[PET-MAD-S 1.6 (machine-learned potential)] orthorhombic Cd2HgF6 [Immm, #71], (100) facet, 3.8 Å film: surface energy γ = 0.55 J/m2
[PBE] orthorhombic Pt2GeSi [Pmc2_1, #26], (010) facet, 11.9 Å film (remark: doubtful: it includes the strain energy of another functional's geometry): surface energy γ = 1.66 J/m2
[PBE] orthorhombic RuZnB4 [Pmm2, #25], (110) facet, 4.9 Å film: surface energy γ = 0.70 J/m2
[LDA] cubic aluminum antimonide [F-43m, #216], (110) facet, 13.2 Å film: surface energy γ = 0.72 J/m2
[LDA] Nb2Mo3 [C2/m], (100) surface, 6.5 Å film (remark: doubtful: it includes the strain energy of another functional's geometry): surface energy γ = 3.42 J/m2
[PET-MAD-S 1.6 (machine-learned potential)] Sr2PbO4-type cadmium stannate, (010) facet, 10.0 Å film: surface energy γ = 1.08 J/m2
[PET-MAD-S 1.6 (machine-learned potential)] tetragonal HfTiN2 [P4/mmm, #123], (110) facet, 10.9 Å film: surface energy γ = 1.35 J/m2
[SevenNet-0 (machine-learned potential)] NiAs-type SnCu [P6_3/mmc, #194], (10-10) facet, 3.6 Å film: surface energy γ = 0.48 J/m2
[PBEsol] zinc-blende gallium nitride [F-43m, #216], (110) facet, 4.8 Å film: surface energy γ = 2.02 J/m2
[LDA] monoclinic cobalt monogermanide, (100) facet, 5.7 Å film (remark: doubtful: it includes the strain energy of another functional's geometry): surface energy γ = 2.17 J/m2
[PBE] orthorhombic TaNbAsP [Imm2, #44], (010) facet, 5.1 Å film (remark: doubtful: it includes the strain energy of another functional's geometry): surface energy γ = 2.57 J/m2
[LDA] tetragonal SnSi2 [I4_1/amd, #141], (110) facet, 5.2 Å film: surface energy γ = 1.14 J/m2
[PBE] trigonal In3PAs2 [P3m1, #156], (11-20) facet, 6.5 Å film: surface energy γ = 0.51 J/m2
[rigid-ion Morse (force field)] rock-salt zinc oxide [Fm-3m, #225], (001) facet, 6.4 Å film: surface energy γ = 1.01 J/m2
[PBE] rhombohedral InB3P2Sb2 [R3m, #160], (11-20) facet, 5.6 Å film: surface energy γ = 0.67 J/m2
[MACE-MPA-0 (machine-learned potential)] WPtNi [Imm2], (100) surface, 4.1 Å film: surface energy γ = 2.67 J/m2
[PBE] trigonal barium antimonate [P-31m, #162], (11-20) facet, 5.4 Å film: surface energy γ = 0.81 J/m2
[r2SCAN] face-centered cubic barium, (111) facet, 7.1 Å film: surface energy γ = 0.31 J/m2
[EAM (force field)] orthorhombic W5Mo2 [Fmmm, #69], (100) facet, 4.8 Å film: surface energy γ = 2.84 J/m2
[vdW-DF-C09] orthorhombic CoNi2Si6 [Immm, #71], (100) facet, 7.6 Å film (remark: doubtful: it includes the strain energy of another functional's geometry): surface energy γ = 1.80 J/m2
[SevenNet-0 (machine-learned potential)] Ti3CN2 [P-3m1], (10-10) surface, 10.5 Å film: surface energy γ = 2.74 J/m2
[PET-OMat-S (machine-learned potential)] MgO [Fm-3m], (001) surface, 8.4 Å film: surface energy γ = 0.90 J/m2 [expt.: surface energy 1.2 J/m² (rock-salt, (001) face)]
[PBE] tetragonal HZO [I4_1/a, #88], (110) facet, 3.5 Å film: surface energy γ = 0.88 J/m2
[PBEsol] Heusler LiAg2Sn [Fm-3m], (110) surface, 6.9 Å film: surface energy γ = 0.82 J/m2
[revPBE] theta-tantalum nitride, (11-20) facet, 8.8 Å film (remark: doubtful: it includes the strain energy of another functional's geometry): surface energy γ = 2.94 J/m2
[PET-OMAD-S (machine-learned potential)] wurtzite boron phosphide [P6_3mc, #186], (10-10) facet, 11.0 Å film: surface energy γ = 1.75 J/m2
[r2SCAN] orthorhombic NiIrSi2 [Pmn2_1, #31], (100) facet, 5.2 Å film: surface energy γ = 2.10 J/m2
[SevenNet-0 (machine-learned potential)] alpha-strontium disilicide, (001) facet, 8.1 Å film: surface energy γ = 0.48 J/m2
[PBE+D3(BJ)] rhombohedral ZnSnAsSb [R3m, #160], (11-20) facet, 10.6 Å film (remark: doubtful: it includes the strain energy of another functional's geometry): surface energy γ = 0.66 J/m2
[r2SCAN+rVV10] tetragonal Ga4AlPAs4 [I-4m2, #119], (100) facet, 8.0 Å film (remark: doubtful: it includes the strain energy of another functional's geometry): surface energy γ = 0.90 J/m2
[SevenNet-0+D3(BJ) (machine-learned potential)] orthorhombic Mg6SiGe2 [Immm, #71], (100) facet, 4.5 Å film: surface energy γ = 0.97 J/m2
[PBE] monoclinic HfZr2N3 [P2_1/m, #11], (100) facet, 16.8 Å film: surface energy γ = 2.48 J/m2